Simulation summary

DD-PBE0 on HSE06 geometries gives Cr on Al's site in wurtzite AlN [P63mc] (charge -2, spin 5/2, about C3v symmetry, nucleus: Al with 4 N at 1.81 to 1.92 Å, 3.09 Å from the atom with the most spin, mean of 6 alike) (remark: the isotropic part lacks core polarization) an isotropic ²⁷Al HFCC of 1.91 MHz and a ²⁷Al anisotropic hyperfine constant b (A∥ = a + 2b) of 0.57 MHz. DD-PBE0 on HSE06 geometries predicts that a Mo dopant on an Al site (MoAl) in α-aluminium oxide [R3̄c, No. 167] (charge -1, spin 1, about C3 symmetry, nucleus: Al with 6 O at 1.80 to 1.99 Å, 3.49 Å from the atom with the most spin, mean of 3 alike) (remark: the isotropic part lacks core polarization) has an isotropic ²⁷Al HFCC of 8.08 MHz and a ²⁷Al anisotropic hyperfine constant b (A∥ = a + 2b) of 0.73 MHz.